DFT results

r2SCAN+rVV10 gives the band of the Si-O stretch of OH bonded to Hf and Si (one mode per cell) at the reacting site before the step O-Hf(OMe)3* + H2S → O-Hf(OMe)2(SH)* + MeOH (earlier: Hf(OMe)4 monomer binds at O-H and loses OMe as MeOH) on α-cristobalite SiO2(101) with 4.9 single silanols per nm² (1.6 nm² cell) (remark: such values missed their lab check in r2SCAN+rVV10) a harmonic vibrational frequency of 853 cm^-1 and a harmonic wavenumber after deuteration (H → D) of 858 cm^-1.